Computed values

| crystal | symmetry | system | functional | remark | result |
|---|---|---|---|---|---|
| Cu2ZnSnSe3S | P1 | self-trapped hole | DFT (r2SCAN) | no self-trapped carrier was found | trapping energy 0.00 eV |
| PbSb2O6-type CaSb₂O₆ | P3̄1m | self-trapped electron polaron | DFT (r2SCAN) | no self-trapped carrier was found | trapping energy 0.00 eV |
| Y₃InO₆ (yttrium indium oxide) | R3̄ | self-trapped electron polaron | DFT (r2SCAN) | - | trapping energy 0.18 eV; level below conduction band 1.53 eV; distortion energy 1.35 eV |
| beta-Ba₂TiO₄ | - | self-trapped electron polaron | DFT (r2SCAN) | - | trapping energy 0.67 eV; level below conduction band 2.01 eV; distortion energy 1.34 eV; hopping barrier 0.44 eV |
| orthorhombic SiAs₂ | - | self-trapped hole (STH) | r2SCAN+rVV10 | no self-trapped carrier was found | trapping energy 0.00 eV |
| SiP₂O₇ | P6₃/m | self-trapped hole (STH) | DFT (r2SCAN) | - | trapping energy 0.84 eV; level above valence band 2.49 eV; distortion energy 1.65 eV; hopping barrier 0.13 eV |
| KNaS (potassium sodium sulfide) | Pnma | self-trapped electron polaron | DFT (r2SCAN) | no self-trapped carrier was found | trapping energy 0.00 eV |
| ordered In₀.₇₅Al₀.₂₅Sb | P4̄3m | self-trapped electron polaron | r2SCAN+rVV10 | no self-trapped carrier was found | trapping energy 0.00 eV |
| perovskite BaZrS3 | Pnma | self-trapped hole | r2SCAN+rVV10 | - | trapping energy 0.04 eV |
| Ba₃Sr₄O₇ (barium strontium oxide) | Immm | self-trapped electron polaron | DFT (r2SCAN) | no self-trapped carrier was found | trapping energy 0.00 eV |
| NbSeCl3 | P2/c | self-trapped electron | r2SCAN+rVV10 | no self-trapped carrier was found | trapping energy 0.00 eV |
| MoTeO6 | R-3 | self-trapped electron | DFT (r2SCAN) | no self-trapped carrier was found | trapping energy 0.00 eV |
| Ba₂MgB₆O₁₂ | R3̄ | self-trapped hole (STH) | DFT (r2SCAN) | - | trapping energy 0.90 eV; level above valence band 2.28 eV; distortion energy 1.38 eV; hopping barrier 0.42 eV |
| CdGaPS | R3m | self-trapped electron polaron | DFT (r2SCAN) | no self-trapped carrier was found | trapping energy 0.00 eV |
| Ag2CdGeTeSe3 | Cm | self-trapped hole | r2SCAN+rVV10 | no self-trapped carrier was found | trapping energy 0.00 eV |
| K2NiF4-type Ca₂GeO₄ | - | self-trapped electron polaron | DFT (r2SCAN) | no self-trapped carrier was found | trapping energy 0.00 eV |